Calculated properties

- Rb3KAg2H6 (rubidium potassium silver hydride) (P-3m1, trigonal): r²SCAN nearest neighbours (Ag–H) 1.76 Å, nearest neighbours (K–H) 2.66 Å, nearest neighbours (Rb–H) 2.83 Å